Simulation summary

Formula  Space group  Theory  Interband part of Im ε(ω) at a photon energy of 3 eV  Interband part of Im ε(ω) at a photon energy of 5 eV
LaMgAuGa  F-43m, No. 216  DFT (r2SCAN)  12  5.9